Computed values

gaseous VCpF, name: (cyclopentadienyl)fluorovanadium by B2GP-PLYP-D3(BJ)//ωB97X-D3(BJ) (remark: not checked against measurements; a ground state's spin is unsure; the ion is at best metastable) -> negative-ion vertical detachment energy 0.25 eV
gaseous Cr(CO)4(N2), name: tetracarbonyl(dinitrogen)chromium by B2GP-PLYP-D3(BJ)//ωB97X-D3(BJ) (remark: not checked against measurements; spin-contaminated) -> negative-ion vertical detachment energy 1.52 eV
gaseous SiF3(NHtBu), name: (tert-butylamino)trifluorosilane by CCSD(T)//ωB97X-D3(BJ) (remark: not checked against measurements; the ion is at best metastable) -> negative-ion vertical detachment energy 1.76 eV
gaseous MnCp(CO)(PF3), name: carbonyl(cyclopentadienyl)(trifluorophosphine)manganese by PBE0-D3(BJ)//ωB97X-D3(BJ) (remark: not checked against measurements) -> negative-ion vertical detachment energy 1.98 eV
gaseous TiCl2(OMe)2, name: dichlorodimethoxotitanium by CCSD(T)//ωB97X-D3(BJ) (remark: not checked against measurements; a large triples correction) -> negative-ion vertical detachment energy 2.14 eV
gaseous Fe(CO)4(NMe3), name: tetracarbonyl(trimethylamine)iron by PBE0-D3(BJ)//ωB97X-D3(BJ) (remark: not checked against measurements) -> vertical detachment energy (VDE) of the anion as a loosely bound fragment complex 2.96 eV
gaseous Ru(CO)3(NCMe), name: (acetonitrile)tricarbonylruthenium by PBE0-D3(BJ)//ωB97X-D3(BJ) (remark: not checked against measurements) -> anion VDE (rearranged anion structure) 1.94 eV
gaseous AlCl3(PMe3), name: trichloro(trimethylphosphine)aluminium by CCSD(T)//ωB97X-D3(BJ) (remark: not checked against measurements; the ion is at best metastable) -> vertical detachment energy (VDE) of the anion as a loosely bound fragment complex 2.83 eV
gaseous MoCp(OH)2, name: (cyclopentadienyl)dihydroxomolybdenum by CCSD(T)//ωB97X-D3(BJ) (remark: not checked against measurements) -> negative-ion vertical detachment energy 1.11 eV
gaseous CoCp(PMe3), name: (cyclopentadienyl)(trimethylphosphine)cobalt by ωB97M-V//ωB97X-D3(BJ) (remark: not checked against measurements; more diffuse functions might bind the anion more; the ion is at best metastable) -> negative-ion vertical detachment energy 0.11 eV
gaseous CoCp(CO)(N2), name: carbonyl(cyclopentadienyl)(dinitrogen)cobalt by ωB97M-V//ωB97X-D3(BJ) (remark: not checked against measurements; spin-contaminated) -> vertical detachment energy (VDE) of the anion as a loosely bound fragment complex 1.36 eV